formula & symmetry & case & functional & remark & result \\
\hline
gas-phase electron-impact dissociative ionization e + GeH$_{3}$Cl → GeH$_{2}$Cl⁺ + H + 2e & - & - & ωB97M-V//ωB97X-D3(BJ) & not checked against measurements & thermochemical threshold at 0 K 11.42 eV \\
H–N bond scission of NH* to H* + N* over Ru(10$\bar{1}$5) & - & - & harmonic transition-state theory on optB88-vdW//rev-vdW-DF2 & the same calculation in rev-vdW-DF2 missed its lab check on barriers & log₁₀ of the forward rate constant k$_{f}$ (s⁻¹) at 200 °C 3.2; log₁₀ of the forward rate constant k$_{f}$ (s⁻¹) at 300 °C 4.9; log₁₀ of the forward rate constant k$_{f}$ (s⁻¹) at 400 °C 6.2; log10 of the reverse rate constant in s⁻¹ at 300 °C, per site at unit coverages 1.6 \\
HfSiO4 on Si(001) & - & O atom (bonded to 2 Si at 1.64 to 1.65 Å with an angle of 141°; 4.1 Å from the defect's centre; 0.1 Å into the Si from the interface) at a Si dangling bond (backed by three Si) (charge 0; spin moment 1 μB; 0.7 Å into the Si from the interface) in a stack & PBEsol ΔSCF on HSE06 geometries & atoms' shifts narrowly missed their lab check; one small model of the interface; the mean of any spin-split line; includes this model's interface dipole & O 1s core-level shift with respect to the mean binding energy in the interior of a-HfSiO$_{4}$ without the defect -0.39 eV \\
gas-phase reaction Ni(CO)3(NMe3) → Ni(CO)3 + NMe3 & - & - & PBE0-D3(BJ) & - & d(Ni-N) to the leaving ligand in the reactant 2.131 angstrom; sum of Wiberg-Mayer bond orders to the leaving ligand 0.13; relaxed force constant of the breaking bond 77 N/m; QTAIM charge of the leaving ligand in the reactant 0.12 e; D$_{e}$ to unrelaxed fragments 107 kJ/mol \\
reaction MoCp(CO)2(NO)(g) + 11 N2O(g) → Mo(s) + 7 CO2(g) + 5/2 H2(g) + 23/2 N2(g) & - & - & ωB97M(2) with measured sublimation enthalpies & the same calculation in ωB97M-V missed its lab check & change in enthalpy on reaction, ΔH, at 298 K -35.30 eV \\
bare C54-TiSi2(001) & - & C atom (bonded to H, C and N, and to Si of the surface) of intact adsorbed pyridine, coverage 0.64 per nm² & PBEsol ΔSCF on r2SCAN+rVV10 geometries & not checked against measurements; the thin slab distorts; the surface is metastable, as it has a lower form & core-level C 1s binding-energy shift (relative to C bonded to H, N and C in gaseous pyridine, after adding the adsorbate-free surface's work function) -2.51 eV \\
gas-phase dissociative electron attachment e⁻ + Pd(acac)2 → Pd(acac)⁻ + acac & - & acac: acetylacetonato & ωB97M-V//ωB97X-D3(BJ) & not checked against measurements & thermochemical threshold at 0 K 2.49 eV \\
third transition state in the aqueous cleavage of the Ge-O bond of Ge(OH)2F-OSiH3 (a cluster model of SiGe's oxide) by F⁻ & - & 3 further explicit waters, etchant at 1 mol/L, associative path; at this point: 2 H transfers & B3LYP-D4/C-PCM & - & Ge(central)–O(leaving) bond length 1.992 angstrom; imag. freq. (abs. value) 599 cm-1 \\
gas-phase DEA reaction SiHFBrI + e⁻ → SiFBrI + H⁻ & - & - & ωB97M-V//ωB97X-D3(BJ) & not checked against measurements & thermochemical threshold at 0 K 3.06 eV \\
HF$_{2}$⁻ attack on a SiF$_{3}$-OSi(OH)$_{3}$ cluster representing SiO$_{2}$ with Si–O bond rupture in aqueous medium & - & 3 further explicit waters, etchant at 1 mol/L, associative path & ωB97M-V/C-PCM//B3LYP-D4 & this method missed its lab check & Gibbs energy of activation at 25 °C taken as the largest increase from the reactants or any preceding minimum 24.0 kJ/mol; log₁₀(k$_{TST}$/s⁻¹) per bond (25 °C, [etchant] = 1 M) 8.6 \\
electron-induced dipolar dissociation of gaseous OsBr$_{2}$ into Br⁻ and OsBr⁺ & - & - & CCSD(T)//ωB97X-D3(BJ) & not checked against measurements & thermochemical threshold at 0 K 8.72 eV \\
gas-phase reaction BCl2Br → BClBr + Cl & - & - & a collision-limit estimate on r2SCAN-D4//PBE0-D3(BJ) & not checked against measurements & upper-bound log10 k(p→∞) at 200 °C, with k in s⁻¹ -35.5; upper-bound log10 k(p→∞) at 300 °C, with k in s⁻¹ -26.3; upper-bound log10 k(p→∞) at 400 °C, with k in s⁻¹ -19.9 \\
a free-standing (100) film of 4 cation layers cut from polar orthorhombic (Pca21) HfO2 & - & polar axis c, in-plane lattice relaxed, with areas as cut, bare & one-shot HSE06 on r2SCAN+rVV10 orbitals and geometries & not checked against measurements; the film left that phase as it relaxed, and what it became depends on the search; the k-mesh can miss a band edge & VBM depth below the mean vacuum level of the two faces 9.35 eV; electron affinity χ (two-surface average) 3.27 eV; calculated E$_{g}$ (counting any surface states) 6.09 eV \\
beta-gallium(III) oxide & - & Mn$_{\mathrm{Ga}}$ defect, charge 0, spin 2, on the Ga site with 6 O at a mean 2.00 Å, about C1 symmetry, nucleus: Ga with 4 O at 1.83 to 1.87 Å, 3.28 Å from the atom with the most spin, mean of 2 alike & PBEsol on HSE06 geometries & - & ⁶⁹Ga quadrupole coupling constant 14.7 MHz; Voronoi atomic spin population ρ 0.004 electrons \\
aqueous equilibrium [TaO(OH)4(H2O)]⁻ + C6H6O2 ⇌ [TaO(C6H4O2)(OH)2(H2O)]⁻ + 2 H2O & - & ligand, in any protonation state: catecholate & LC-ωPBE-D3(BJ)/SMD//B3LYP-D4 with no outer waters & not checked against measurements, and ωB97M-V/SMD's mean absolute error on binding constants is 8.1 log units & log10 equilibrium constant (25 °C) 9.5 \\
abstraction MoOF$_{4}$(g) + CH$_{3}$(g) → MoOF$_{3}$(g) + CH$_{3}$F(g) & - & - & PBE0-D3(BJ)//ωB97X-D3(BJ) & the same calculation in ωB97M-V missed its lab check on activation energies & enthalpy of activation at 298 K (doublet pathway, from separated reactants) 25.1 kJ/mol \\
amorphous Si$_{3}$N$_{4}$ slab terminated by F (4.3 per nm²) and NH (4.3 per nm²) & - & reaction Ru(tmm)(CO)3 → Ru(tmm)(CO)2* + CO (Ru(tmm)(CO)3 = tricarbonyl(trimethylenemethane)ruthenium), 1.16 nm² cell, gas at 10 Pa & transition-state theory on rev-vdW-DF2//r2SCAN+rVV10 & this method missed its lab check on sticking probabilities; its edge-sharing tetrahedra may be unusually reactive; one patch of a glass that a learned potential made; the slab has a lower form; with estimated vibrations & Arrhenius E$_{a}$ of the reaction from the adsorbed state at 250 °C 1.88 eV; log10 of the forward rate constant from the adsorbed state (s⁻¹) at 250 °C -4.8; lg(k$_{rev}$/s⁻¹), T = 250 °C 7.9; log10 of the reaction probability per impingement at T = 250 °C -17.3 \\
an N dangling bond (backed by two Si) near the interface of Si3N4 on the polar faces of Al0.25Ga0.75N & - & 2.4 Å into the amorphous Si3N4 from interface 2, the N face, (000-1), of Al0.25Ga0.75N against Si3N4, total charge 0, reaction: N• + H2 → N-H + H & r2SCAN+rVV10 & one path at one site in one model; an end point may not be fully relaxed; not checked against measurements & forward reaction barrier 0.92 eV \\
amorphous indium gallium zinc oxide with an atomic ratio of In:Ga:Zn = 4:1:1 & - & O atom (bonded to 2 In and 1 Ga at 1.90 to 2.07 Å), defect-free, quenched sample 3 & DFT-r2SCAN & such values missed their lab check; a learned potential made the glass & ¹⁷O C_Q 4.90 MHz; EFG tensor asymmetry 0.47 \\
the fourth transition state in the aqueous cleavage of the Ti-O bond of Ti(OH)3-OSi(OH)3 (a cluster model of a silicate of Ti) by HF2⁻ & - & 3 further explicit waters, etchant at 1 mol/L, a path on which the metal first binds the new group; at this point: Ti-O breaks & ωB97M-V/SMD//B3LYP-D4 & - & IAO atomic charge at the Ti centre 1.44 e; leaving-oxygen IAO charge -0.92 e \\
wurtzite AlN & P63mc & interstitial Cr & DFT-r2SCAN & a lower state may be missing & on-site magnetic moment of Cr in the +1 charge state, integrated over the PAW sphere 0.80 Bohr magnetons \\
amorphous Al$_{2}$O$_{3}$ with 7.2×10¹⁴ OH/cm² & - & H2 adsorbed on a full inhibitor layer of benzotriazole (bound by benzotriazole + OH* → C6H4N3* + H2O; 3.6 per nm²), 1.11 nm² cell, gas at 10 Pa & transition-state theory on ωB97M-V//r2SCAN+rVV10 & r2SCAN+rVV10 missed its lab check on layers' densities and losses; includes a surface proton's move; one patch of a glass that a learned potential made; the slab has a lower form & log10 of the equilibrium fractional coverage by the intact molecule at 250 °C, ignoring reactions -7.8 \\
gas-phase electron-impact dissociative ionization e + BFBr → BBr⁺ + F + 2e & - & - & CCSD(T)//ωB97X-D3(BJ) & not checked against measurements & thermochemical threshold at 0 K 15.07 eV \\
amorphous indium gallium zinc oxide with an atomic ratio of In:Ga:Zn = 1:1:4 & - & Ga atom (bonded to 4 O; 3.96 Å from the defect) at an O vacancy holding one H (charge -1; as H on metal; the missing O was bonded to 1 Ga and 2 Zn; nearest metals Ga at 1.9 Å, Zn at 2.0 Å, Zn at 2.5 Å, Zn at 3.5 Å and Zn at 3.6 Å) & DFT-r2SCAN & such values missed their lab check; a learned potential made the glass; metals trap two of the electrons, and in HSE06 such forms are almost never as stable as charge +1; includes a lasting rearrangement of the glass & nuclear quadrupole coupling constant C_Q of ⁷¹Ga 14.9 MHz; EFG tensor asymmetry 0.54 \\